{"compound": "ZnTiSb2O6", "space_group": "#13", "method": "r²SCAN+rVV10", "volume [Å³/atom]": 13.4}
{"compound": "Mo3N4", "space_group": "#60", "method": "DFT-r2SCAN", "volume [Å³/atom]": 10.8}
{"compound": "V5Ru3B12", "space_group": "#187", "method": "DFT-r2SCAN", "volume [Å³/atom]": 8.7}
{"compound": "K2ScIO6", "space_group": "#225", "method": "DFT-r2SCAN", "volume [Å³/atom]": 12.7}
{"compound": "SrTiInSi2", "space_group": "#36", "method": "DFT-r2SCAN", "volume [Å³/atom]": 23.5}
{"compound": "Bi2PtO6", "space_group": "#33", "method": "r²SCAN+rVV10", "volume [Å³/atom]": 13.3}
{"compound": "BaZnW2Te6", "space_group": "#2", "method": "DFT-r2SCAN", "volume [Å³/atom]": 31.6}
{"compound": "FeRhAl2", "space_group": "#139", "method": "DFT-r2SCAN", "volume [Å³/atom]": 13.0}
{"compound": "Ba2GaO3", "space_group": "C2/m", "method": "DFT-r2SCAN", "volume [Å³/atom]": 20.0}
{"compound": "Ni3Pd5Se2", "space_group": "P1", "method": "DFT-r2SCAN", "volume [Å³/atom]": 14.2}
{"compound": "HoGaBr6", "space_group": "#13", "system": "without spin polarization", "method": "r²SCAN+rVV10", "volume [Å³/atom]": 32.5}
{"compound": "ZrSi2S6", "space_group": "P21/c", "method": "r²SCAN+rVV10", "volume [Å³/atom]": 23.0}